LAK on r2SCAN geometries run on amorphous multicomponent oxide with In, Ga and Zn cations in a mole ratio of 2:3:1, In atom (neighbours O at 2.17, 2.18, 2.19, 2.21 and 2.36 Å; H at 1.98 Å; nearest metal In at 2.98 Å; 1.98 Å from the defect) at an O vacancy holding one H (charge 0; as H on metal; the missing O was bonded to 1 In and 2 Ga; nearest metals Ga at 1.8 Å, Ga at 1.9 Å, In at 2.2 Å, Ga at 3.5 Å and Ga at 3.8 Å) (remark: a learned potential made the glass; this form is never the stable one in HSE06) finished: local s spin magnetization inside the PAW sphere = 0.007 electrons, on-site p spin magnetisation within the PAW radius = 0.009 electrons, atomic d spin population ρd within the PAW radius = 0.002 electrons